Calculated properties

With BEEF-vdW, we obtain for the (110) face of tetragonal Rh₃TaTi₂ [No. 123] (film thickness 4.1 Å) (remark: doubtful: it includes the strain energy of another functional's geometry) a surface energy of 2.08 J/m2.
With r²SCAN, we obtain for monoclinic N₄RuTiZr₂ [No. 11] a volume of 10.8 Å³/atom.
Calculations on the (001) face of monoclinic V₄W₅ [No. 12] (film thickness 19.5 Å) with MACE-MPA-0 (machine-learned potential) yield a surface energy of 3.82 J/m2.
Calculations on trigonal IrMoO₆Ru [No. 156] with HSE yield a calculated band gap of 0.00 eV.
Calculations on orthorhombic BaCa₂MgSe₄ [No. 63] with TASK yield a calculated widest gap near the Fermi level of 3.333 eV and a calculated gap between filled and empty levels of 3.333 eV.
With r²SCAN, we obtain for tetragonal Co₂CuNb₂ [No. 127] an elastic constant C33 of 278.6 GPa, an elastic constant C44 of 84.25 GPa, a Poisson's ratio (Hill average) of 0.349, a longitudinal speed of sound in a polycrystal of 5.782 km/s, a transverse speed of sound in a polycrystal of 2.783 km/s and an elastic Debye temperature of 387.9 K.
Calculations on the (110) face of tetragonal BaIn₂Y [No. 123] (film thickness 5.5 Å) with GGA-PBEsol yield a surface energy of 0.73 J/m2.
With DFT-LDA, we obtain for the (010) face of orthorhombic CaCu₂Mg₅ [No. 71] (film thickness 12.3 Å) a surface energy of 0.86 J/m2.